First-principles data

SrFeTeO6 (C2) by r²SCAN (remark: without scattering by spins) → r2SCAN-BTE κl ∥ a at 300 K 7.39 W m-1 K-1, BTE-calculated b-direction phonon thermal conductivity κph at 300 K in r2SCAN 6.86 W m-1 K-1, lattice contribution to the c-axis thermal conductivity at 300 K from Boltzmann transport theory at the r2SCAN level 4.09 W m-1 K-1, r2SCAN-BTE orientationally averaged lattice thermal conductivity at 300 K in the isotopically pure limit 6.15 W m-1 K-1, lattice thermal conductivity along the most conductive direction at 300 K (BTE, r2SCAN) 7.39 W m-1 K-1
ZnBeO2 (I-42d) by r²SCAN → r2SCAN-BTE κl ∥ a at 300 K 28.20 W m-1 K-1, BTE-calculated b-direction phonon thermal conductivity κph at 300 K in r2SCAN 28.20 W m-1 K-1, lattice contribution to the c-axis thermal conductivity at 300 K from Boltzmann transport theory at the r2SCAN level 23.46 W m-1 K-1, phonon mean free path at 50% cumulative lattice thermal conductivity at 300 K (BTE, r2SCAN) 155.0 nm, r2SCAN-BTE orientationally averaged lattice thermal conductivity at 300 K in the isotopically pure limit 28.17 W m-1 K-1, 4ph scattering rate Γ_4ph normalised by the total rate for heat-carrying modes at 300 K (BTE with r2SCAN force constants) 4.4 %
AgBe2GaTe4 (I-42m) by r²SCAN+rVV10 → r2SCAN-BTE κl ∥ a at 300 K 7.60 W m-1 K-1, BTE-calculated b-direction phonon thermal conductivity κph at 300 K in r2SCAN 7.60 W m-1 K-1, lattice contribution to the c-axis thermal conductivity at 300 K from Boltzmann transport theory at the r2SCAN level 6.02 W m-1 K-1, phonon mean free path at 50% cumulative lattice thermal conductivity at 300 K (BTE, r2SCAN) 117.1 nm, r2SCAN-BTE orientationally averaged lattice thermal conductivity at 300 K in the isotopically pure limit 7.26 W m-1 K-1, 4ph scattering rate Γ_4ph normalised by the total rate for heat-carrying modes at 300 K (BTE with r2SCAN force constants) 15.1 %
DyAlCO (P63mc) by r²SCAN → r2SCAN-BTE κl ∥ a at 300 K 18.26 W m-1 K-1, BTE-calculated b-direction phonon thermal conductivity κph at 300 K in r2SCAN 18.26 W m-1 K-1, lattice contribution to the c-axis thermal conductivity at 300 K from Boltzmann transport theory at the r2SCAN level 17.17 W m-1 K-1, phonon mean free path at 50% cumulative lattice thermal conductivity at 300 K (BTE, r2SCAN) 93.1 nm, r2SCAN-BTE orientationally averaged lattice thermal conductivity at 300 K in the isotopically pure limit 18.09 W m-1 K-1, 4ph scattering rate Γ_4ph normalised by the total rate for heat-carrying modes at 300 K (BTE with r2SCAN force constants) 3.6 %
MgAl2O4 spinel by r²SCAN+rVV10 → r2SCAN-BTE κl ∥ a at 300 K 37.03 W m-1 K-1, BTE-calculated b-direction phonon thermal conductivity κph at 300 K in r2SCAN 37.03 W m-1 K-1, lattice contribution to the c-axis thermal conductivity at 300 K from Boltzmann transport theory at the r2SCAN level 37.03 W m-1 K-1, phonon mean free path at 50% cumulative lattice thermal conductivity at 300 K (BTE, r2SCAN) 91.5 nm, r2SCAN-BTE orientationally averaged lattice thermal conductivity at 300 K in the isotopically pure limit 37.61 W m-1 K-1, 4ph scattering rate Γ_4ph normalised by the total rate for heat-carrying modes at 300 K (BTE with r2SCAN force constants) 2.6 % [experiment: thermal conductivity = 15 W/(m K) (ceramic), thermal conductivity = 15.1 W/(m K) (spinel, ceramic)]
CuGa2AsS2 (I-4m2) by r²SCAN → r2SCAN-BTE κl ∥ a at 300 K 11.43 W m-1 K-1, BTE-calculated b-direction phonon thermal conductivity κph at 300 K in r2SCAN 11.43 W m-1 K-1, lattice contribution to the c-axis thermal conductivity at 300 K from Boltzmann transport theory at the r2SCAN level 7.45 W m-1 K-1, phonon mean free path at 50% cumulative lattice thermal conductivity at 300 K (BTE, r2SCAN) 148.9 nm, r2SCAN-BTE orientationally averaged lattice thermal conductivity at 300 K in the isotopically pure limit 10.18 W m-1 K-1, 4ph scattering rate Γ_4ph normalised by the total rate for heat-carrying modes at 300 K (BTE with r2SCAN force constants) 12.9 %
MgZn3Te4 (I-42m) by r²SCAN → r2SCAN-BTE κl ∥ a at 300 K 12.70 W m-1 K-1, BTE-calculated b-direction phonon thermal conductivity κph at 300 K in r2SCAN 12.70 W m-1 K-1, lattice contribution to the c-axis thermal conductivity at 300 K from Boltzmann transport theory at the r2SCAN level 11.96 W m-1 K-1, phonon mean free path at 50% cumulative lattice thermal conductivity at 300 K (BTE, r2SCAN) 403.8 nm, r2SCAN-BTE orientationally averaged lattice thermal conductivity at 300 K in the isotopically pure limit 12.81 W m-1 K-1, 4ph scattering rate Γ_4ph normalised by the total rate for heat-carrying modes at 300 K (BTE with r2SCAN force constants) 19.0 %
Zr3AuS (Cmcm) by r²SCAN (remark: without scattering by electrons; metallic, and in good metals electrons carry most of the heat; the lattice part leaves out scattering by electrons, so may be too high) → r2SCAN-BTE κl ∥ a at 300 K 2.94 W m-1 K-1, BTE-calculated b-direction phonon thermal conductivity κph at 300 K in r2SCAN 1.92 W m-1 K-1, lattice contribution to the c-axis thermal conductivity at 300 K from Boltzmann transport theory at the r2SCAN level 3.55 W m-1 K-1, r2SCAN-BTE orientationally averaged lattice thermal conductivity at 300 K in the isotopically pure limit 2.96 W m-1 K-1, lattice thermal conductivity along the most conductive direction at 300 K (BTE, r2SCAN) 3.55 W m-1 K-1
Cd4ZnTe5 (R3m) by r²SCAN → r2SCAN-BTE κl ∥ a at 300 K 3.96 W m-1 K-1, BTE-calculated b-direction phonon thermal conductivity κph at 300 K in r2SCAN 3.96 W m-1 K-1, lattice contribution to the c-axis thermal conductivity at 300 K from Boltzmann transport theory at the r2SCAN level 3.82 W m-1 K-1, phonon mean free path at 50% cumulative lattice thermal conductivity at 300 K (BTE, r2SCAN) 107.2 nm, r2SCAN-BTE orientationally averaged lattice thermal conductivity at 300 K in the isotopically pure limit 3.97 W m-1 K-1, 4ph scattering rate Γ_4ph normalised by the total rate for heat-carrying modes at 300 K (BTE with r2SCAN force constants) 23.5 %
chalcopyrite ZnSnAs2 (I-42d) by r²SCAN+rVV10 → r2SCAN-BTE κl ∥ a at 300 K 17.77 W m-1 K-1, BTE-calculated b-direction phonon thermal conductivity κph at 300 K in r2SCAN 17.77 W m-1 K-1, lattice contribution to the c-axis thermal conductivity at 300 K from Boltzmann transport theory at the r2SCAN level 18.69 W m-1 K-1, phonon mean free path at 50% cumulative lattice thermal conductivity at 300 K (BTE, r2SCAN) 247.5 nm, r2SCAN-BTE orientationally averaged lattice thermal conductivity at 300 K in the isotopically pure limit 18.57 W m-1 K-1, 4ph scattering rate Γ_4ph normalised by the total rate for heat-carrying modes at 300 K (BTE with r2SCAN force constants) 11.6 % [experiment: thermal conductivity = 15 W/(m K) (chalcopyrite, 300 K)]
AgMg2InS4 (Cm) by r²SCAN+rVV10 → r2SCAN-BTE κl ∥ a at 300 K 1.06 W m-1 K-1, BTE-calculated b-direction phonon thermal conductivity κph at 300 K in r2SCAN 2.36 W m-1 K-1, lattice contribution to the c-axis thermal conductivity at 300 K from Boltzmann transport theory at the r2SCAN level 1.52 W m-1 K-1, phonon mean free path at 50% cumulative lattice thermal conductivity at 300 K (BTE, r2SCAN) 5.5 nm, r2SCAN-BTE orientationally averaged lattice thermal conductivity at 300 K in the isotopically pure limit 1.63 W m-1 K-1, 4ph scattering rate Γ_4ph normalised by the total rate for heat-carrying modes at 300 K (BTE with r2SCAN force constants) 27.9 %
As2OSe2 (P-1) by r²SCAN+rVV10 → r2SCAN-BTE κl ∥ a at 300 K 1.14 W m-1 K-1, BTE-calculated b-direction phonon thermal conductivity κph at 300 K in r2SCAN 2.08 W m-1 K-1, lattice contribution to the c-axis thermal conductivity at 300 K from Boltzmann transport theory at the r2SCAN level 1.04 W m-1 K-1, phonon mean free path at 50% cumulative lattice thermal conductivity at 300 K (BTE, r2SCAN) 20.0 nm, r2SCAN-BTE orientationally averaged lattice thermal conductivity at 300 K in the isotopically pure limit 1.39 W m-1 K-1, 4ph scattering rate Γ_4ph normalised by the total rate for heat-carrying modes at 300 K (BTE with r2SCAN force constants) 8.0 %